With r2SCAN meta-GGA, we obtain for the Mn-Cl complex formed by replacing two Cu atoms with one Mn and one Cl in copper (Fm-3m, cubic) (108-site supercell, pair separation 4.44 Å, lattice-site separation 4.37 Å, 2 common host neighbors) a change in the relaxation volume on pairing of -0.1 Å³, a largest displacement of a host atom of 0.10 Å, a Bader charge of Mn of 0.72 e, a shortest Mn-Cu distance of 2.53 Å, a displacement of Mn off the lattice site of 0.02 Å and a Bader charge of Cl of -0.61 e. Calculations on the Cl–Ca complex (Cl_O–Ca_Zr) in m-zirconium oxide (charge 0, spin 1/2, on the O site with 3 Zr at a mean 2.09 Å, about C1 symmetry, nucleus: O with 2 Zr at 2.13 to 2.22 Å, 1 Ca at 2.31 Å, 1 Cl at 2.43 Å and 1 O at 2.44 Å, with the most spin) with HSE06 hybrid DFT (remark: this charge is never the stable one) yield a principal ¹⁷O hyperfine value (smallest in size) of 70.6 MHz, a principal ¹⁷O hyperfine value (middle in size) of 72.0 MHz, a principal ¹⁷O hyperfine value (largest in size) of -279 MHz and a core-polarization part of the isotropic ¹⁷O hyperfine coupling of 100 MHz. Calculations on the reaction O(g) → O(surface) on Ge(110), with one H on each top Ge atom, after adsorbing 4.4 O per nm² (1.36 nm² cell) with HSE06//r2SCAN+rVV10 (remark: r2SCAN+rVV10 missed its lab check on metals) yield a mean reaction energy (from zero up to this coverage) of -5.37 eV. Calculations on layered hexagonal AlN co-doped with 12.5 cat% Sr and 12.5 cat% Ti, held flat (relaxed lattice parameters and positions (zero stress), one Al36Sr6Ti6N48 SQS, no configurational averaging) with r2SCAN meta-GGA (remark: not checked against measurements) yield an energy relative to the wurtzite phase of 223.8 meV per formula unit.